Computed values

CaGeF6 [Fm-3m]
functional: r²SCAN
dNN(Ge–F): 1.80 angstrom
dNN(Ca–F): 2.24 angstrom

La4RuPt [C2/c]
functional: r²SCAN
dNN(La–Ru): 2.65 angstrom
dNN(La–Pt): 3.07 angstrom

C18H12CoN2S2 [P2_1/c]
functional: r²SCAN+rVV10
dNN(H–C): 1.08 angstrom
dNN(N–C): 1.32 angstrom
nearest-neighbour C–C distance: 1.37 angstrom
dNN(C–S): 1.75 angstrom
dNN(N–Co): 2.08 angstrom

V4Mn2Fe3 [P-3m1]
functional: r²SCAN
dNN(V–Fe): 2.54 angstrom
dNN(V–Mn): 2.54 angstrom